Rb2LiCoO4 (Fddd) by HSE -> calculated lowest direct bandgap 2.38 eV
C11H16Cl3N5Pd (P-1) by HSE -> calculated lowest direct bandgap 3.91 eV, bandgap calculated with spin–orbit coupling (SOC) 3.81 eV
Ra₃Nb₂VO₉ (P3̄m1) by r²SCAN+U -> calculated lowest direct bandgap 1.30 eV, bandgap calculated with spin–orbit coupling (SOC) 1.12 eV
NaCuCl₃ (P1̄) by r²SCAN+rVV10 -> calculated lowest direct bandgap 1.23 eV
YCrIrO₆ (P3̄1c) by r²SCAN+U -> calculated lowest direct bandgap 0.75 eV, bandgap calculated with spin–orbit coupling (SOC) 0.57 eV
Mg2ScUN4 (P2/m) by r²SCAN -> calculated lowest direct bandgap 1.10 eV, bandgap calculated with spin–orbit coupling (SOC) 0.90 eV
RbKIn₂Cl₈ (I4̄) by HSE -> calculated lowest direct bandgap 5.05 eV, bandgap calculated with spin–orbit coupling (SOC) 5.03 eV
Sr₃Sm₂UN₆ (C2/m) by r²SCAN (remark: 4f levels left out) -> calculated lowest direct bandgap 1.60 eV, bandgap calculated with spin–orbit coupling (SOC) 1.32 eV, calculated SOC-corrected minimum direct gap 1.37 eV
Cm2CBr2 (P-3m1) by HSE -> calculated lowest direct bandgap 0.39 eV
BiInS₂ (R3m) by HSE -> calculated lowest direct bandgap 0.97 eV, bandgap calculated with spin–orbit coupling (SOC) 0.31 eV, calculated SOC-corrected minimum direct gap 0.31 eV
C₁₀H₆CuN₄NiS₄ (P4₂/mmc) by HSE -> calculated lowest direct bandgap 1.61 eV
C₈H₉NOS (P1̄) by HSE -> calculated lowest direct bandgap 4.47 eV, bandgap calculated with spin–orbit coupling (SOC) 4.47 eV
CaAgTi(PO₄)₃ (R3c) by HSE -> calculated lowest direct bandgap 2.14 eV
Na₂CeTiCl₈ (P2/m) by r²SCAN+U+rVV10 -> calculated lowest direct bandgap 0.87 eV
CuZrF₆ (copper(II) hexafluorozirconate) (I4/mmm) by HSE -> calculated lowest direct bandgap 4.54 eV
Cu12Mo3O16(SO4)5 (Pm) by r²SCAN+U -> calculated lowest direct bandgap 1.45 eV